We ran r2SCAN on r2SCAN+rVV10 geometries on a surface N atom (bonded to 3 H and Si; donating an H bond to N, donating an H bond to Se; level with the adsorbate-free surface's top heavy atom) beside reacted H2Se (split into HSe (with no bond to the surface) and H (on N)) on (0001) face of beta-Si3N4 bearing 6.0 NH2 and 6.0 NH species per square nanometre (0.67 nm⁻² coverage) (remark: other products may be lower) and found that its N Bader charge (ground state) is -1.53 e and its Bader charge on core-ionised N, counting the hole's positive charge is -1.42 e.

When an N atom (in a molecule with no bond to the surface; bonded to 2 C and Sn; one of 4 alike) of intact adsorbed Sn(NMe2)4 on amorphous SiO2 with 4.1 Si-CH3 groups/nm² (0.69 nm⁻² coverage) is calculated with r2SCAN on r2SCAN+rVV10 geometries (remark: one small patch, and a learned potential made the glass), the N Bader charge (ground state) is -1.28 e, the Bader charge on core-ionised N, counting the hole's positive charge is -1.19 e, the increase in the adsorbate's Bader electron population with the core hole (an overestimate of the charge transfer) is 0.05 and the range (max − min) of N 1s shifts over like atoms in the initial-state approximation is 0.13 eV.

When a sodium dopant on an aluminum site in wurtzite aluminium nitride (q = -2) is calculated with r2SCAN, the ⟨q_Bader⟩ over 4 N atoms at 2.2 Å from the defect centre is -2.36 e, the ⟨q_Bader⟩ over 12 Al atoms at 3.1 Å from the defect centre is 2.41 e and the QTAIM charge of a single N atom 3.1 Å away from the defect centre is -2.42 e.

We ran r2SCAN on the complex formed by fluorine in an interstitial position and a gallium monovacancy in wurtzite gallium mononitride [P63mc] (q = -2) and found that its QTAIM charge of a single N atom 1.5 Å away from the defect centre is -0.83 e, its ⟨q_Bader⟩ over 3 N atoms at 2.6 Å from the defect centre is -1.58 e, its ⟨q_Bader⟩ over 2 Ga atoms at 2.6 Å from the defect centre is 1.62 e, its QTAIM charge of a single Ga atom 2.7 Å away from the defect centre is 1.62 e, its QTAIM charge of a single Ga atom 2.9 Å away from the defect centre is 1.62 e and its QTAIM charge of a single N atom 3.2 Å away from the defect centre is -1.60 e.